| crystal | space group | case | theory | remark | result | measured |
|---|---|---|---|---|---|---|
| cubic UNi4In | No. 216 | - | DFT (PBEsol) | - | length of lattice vector a 6.922 Å | a = 6.89 Å (UNi5 type) |
| Hf9TiN4 | P1 | far pair | r²SCAN-L | doubtful: it includes the strain energy of another functional's geometry | pairwise interaction energy ΔE_int (positive = repulsive) -0.023 eV | - |
| hexagonal WRh3 | No. 194 | Cu replacing W, 1 in 6 | MACE-MPA-0 (machine-learned potential) | - | substitutional energy 1.1 eV | - |
| rhombohedral ordered In0.5Al0.5As0.5Sb0.5(11-20) | No. 160 | 4.3 Å film | r²SCAN+SOC | doubtful: it includes the strain energy of another functional's geometry | specific surface energy 0.4 J/m^2 | - |
| tetragonal LaNiN | No. 131 | - | PBEsol+DMFT | - | maximum PM-phase persistent d-shell moment 0.024 Bohr magnetons; largest instantaneous d-shell magnetic moment 0.873 Bohr magnetons | - |
| hexagonal Ca3PdGa3Ge2 | No. 189 | - | MS-PBEl | doubtful: it includes the strain energy of another functional's geometry | heat of formation -0.6 eV atom⁻¹ | - |
| monoclinic MgHf4S8 | No. 12 | N replacing S (site 2 of 3), 1 in 16 | r2SCAN meta-GGA | - | electronic density of states near the Fermi level (within about 0.4 eV) 0.304 states/eV per atom | - |
| tetragonal TiNi4(110) | No. 87 | 11.9 Å film | HSE06 hybrid DFT | - | electronic density of states near the Fermi level (within about 0.2 eV) 0.659 states/eV per atom | - |
| tetragonal ordered MgS0.5Se0.25Te0.25 | No. 99 | - | HSEsol | - | calculated energy band gap 1.8 eV | - |
| tetragonal ScZr2InN | No. 123 | neutral Sc vacancy defect, 30-atom cell | r2SCAN meta-GGA | - | mean outward relaxation of the nearest neighbours around the defect 0.052 Å; maximum host-atom displacement Δr_max 0.166 Å | - |
| monoclinic OsRuP4(110) | No. 10 | 10.1 Å film | vdW-DF-cx | - | calculated energy band gap 0.0 eV | - |
| thortveitite-type indium disilicate | - | - | DFT (PBEsol) | - | heat of formation -2.3 eV atom⁻¹ | - |
| MgSc2Ir | Fm-3m | - | MACE-MPA-0 (machine-learned potential) | - | mean atomic volume 19 Å3/atom | - |
| orthorhombic Sr2Au3Ga4Sb | No. 21 | - | HSE06 hybrid DFT | - | electronic density of states near the Fermi level (within about 0.4 eV) 0.326 states/eV per atom | - |
| orthorhombic VNiGe | No. 62 | - | HSEsol | - | calculated energy band gap 0.0 eV | - |
| tetragonal Ca2NiN2 | No. 139 | - | PBE0 | - | calculated largest gap near E_F 3.215 eV; calculated highest occupied to lowest unoccupied eigenvalue gap 3.215 eV; largest local magnetic moment (spin contribution) 1.323 Bohr magnetons | - |
| orthorhombic WOF3 | No. 63 | - | MS-PBEl | - | electronic density of states near the Fermi level (within about 0.2 eV) 0.790 states/eV per atom | - |
| trigonal ordered InP0.5As0.5 | No. 156 | neutral In vacancy defect, 36-atom cell | WC | - | electronic density of states near the Fermi level (within about 0.4 eV) 0.448 states/eV per atom | - |
| tetragonal Ir2RhAl3 | No. 123 | neutral Ir vacancy defect, 24-atom cell, from the pure elements | rev-vdW-DF2 | doubtful: it includes the strain energy of another functional's geometry | formation enthalpy 1.7 eV | - |
| cubic Ta4SiSe8(001) | No. 216 | 5.2 Å film | r²SCAN+SOC | - | calculated energy band gap 0.0 eV | - |
| tetragonal MgLa2Y | No. 99 | neutral Y antisite on the La site (next to 8 La and 4 Y), 32-atom cell, from the pure elements | r²SCAN+SOC | doubtful: it includes the strain energy of another functional's geometry | formation enthalpy 0.1 eV | - |
| Mg3Zr4 | - | thin (101)-oriented layer, about 9 Å thick ({771} on the underlying cubic axes) | HSE06 hybrid DFT | - | E_vac − E_F 3.3 eV | - |
| NbRuNiAl | F-43m | (110) surface, 10.7 Å film | HSE06 hybrid DFT | doubtful: it includes the strain energy of another functional's geometry | specific surface energy 2.0 J/m^2 | - |
| tetragonal TaW | No. 129 | Pb replacing Ta, 1 in 16 | r2SCAN meta-GGA | - | length of lattice vector a 3.214 Å; cell length c 6.586 Å; average nearest-neighbor distance at the 14-coordinate dopant site 3.038 Å; volume change per atom 1.068 % | - |